Simulation summary

G0W0@ωB97X-D3(BJ)//ωB97X-D3(BJ) predicts that gaseous YCl3(thf) (name: trichloro(tetrahydrofuran)yttrium) (remark: not checked against measurements) has an E_B of occupied level 1 (numbered from the HOMO, degenerate levels grouped) of 11.0 eV, an E_B of occupied level 2 (numbered from the HOMO, degenerate levels grouped) of 11.2 eV, an E_B of occupied level 3 (numbered from the HOMO, degenerate levels grouped) of 11.7 eV, an E_B of occupied level 4 (numbered from the HOMO, degenerate levels grouped) of 12.1 eV, an E_B of occupied level 5 (numbered from the HOMO, degenerate levels grouped) of 12.2 eV and an E_B of occupied level 6 (numbered from the HOMO, degenerate levels grouped) of 13.6 eV.

HSE gives (S_Se–V_Se) pair, both in one Se plane, in free-standing trigonal-prismatic (2H) monolayer WSe2 (remark: such values missed their lab check) a (0/−) defect level above the top of the valence band of 1.69 eV, a (0/−) defect level below the bottom of the conduction band of 0.39 eV and a (0/-1) transition level referenced to vacuum of -3.78 eV.

GGA-PBEsol predicts that the band of the antisymmetric Ti-N stretch of N bonded to Mo and three Ti (mixed with the antisymmetric Ti-N stretch of NH bonded to three Ti; Mo-Cl stretch of Cl bonded to Mo; one mode per cell) at the reacting site after the step N-H* + MoO2Cl2 → N-MoO2Cl* + HCl on TiN(111) slab with a full monolayer of NH at the lattice sites of the next N layer (0.9 nm² per periodic cell) (remark: such values missed their lab check in r2SCAN+rVV10; an idealized termination; the product may have lower forms; less sure, as it couples to atoms that were held) has a harmonic normal-mode frequency of 400 1/cm.

LAK on r2SCAN geometries gives 4H-SiC (space group P6₃mc) with 1.56% of the C atoms replaced by Cd (7.6×10²⁰ cm⁻³) (uncharged dopants in a regular array, each on a hexagonal site next to 4 silicon atoms, r2SCAN lattice as before doping, 3m symmetry at the dopant, SOC ignored) (remark: not checked against measurements) a shift due to doping of the lowest-energy majority-spin level arising from the splitting of the valence band maximum (VBM) of -0.109 eV, a spectral weight carried by the lowest level split from the top of the valence band, for majority spin of 87 %, a shift of the second-lowest majority-spin VBM-derived level upon doping of 1.818 eV and a 2nd-lowest E_v sublevel spectral weight (majority spin) of 8 %.

rev-vdW-DF2 predicts that the splitting of surface-bound N2H4 into surface-bound NH2NH and one H adatom on Mo(321) with C6H5C2H5 preadsorbed at an areal density of 1.2 nm⁻² (1.67 nm² cell, PhEt: ethylbenzene) has a d_TS(N-H), breaking bond of 1.41 angstrom, an absolute value of the transition-state imaginary frequency, frozen slab of 1256 1/cm, a total net Bader charge of the adsorbed species in the TS geometry of -0.35 e and a ZPE correction to the forward barrier of -0.21 eV.

r2SCAN+rVV10 with HSE06 band edges gives interstitial Au in 2H-MoTe2 in P63/mmc (remark: a lower state may be missing; spin-orbit coupling matters here, and is left out; less sure for a partly filled d or f shell; a charge may not be stable) a (+/0) defect level above the top of the valence band of 0.98 eV, a (+/0) defect level below the bottom of the conduction band of 0.21 eV, a (0/−) defect level above the top of the valence band of 0.99 eV and a (0/−) defect level below the bottom of the conduction band of 0.20 eV.

rev-vdW-DF2 predicts that CH3CCHC(ads) → CH2CCHC(ads) + H(ads) on RuAl(110) with mixed Al/Ru termination has a d_TS(C-H), breaking bond of 1.59 angstrom, an absolute value of the transition-state imaginary frequency, frozen slab of 850 1/cm, a total net Bader charge of the adsorbed species in the TS geometry of -1.34 e and a ZPE correction to the forward barrier of -0.14 eV.

r2SCAN+rVV10 gives a surface O atom (bonded to 2 Ti, and to Zn of the adsorbate; level with the adsorbate-free surface's top heavy atom; one of 2 alike) beside the adsorbed product of the step ZnEt2 → ZnEt* + Et* on bare rutile-phase TiO2 (110) substrate (surface concentration Γ = 0.87 nm⁻²) (remark: the product may have lower forms) a min. O-Ti bond distance of 1.85 angstrom, an O-Ti bond length (max) of 1.93 angstrom and a d(O–Zn_ads) of 2.16 angstrom.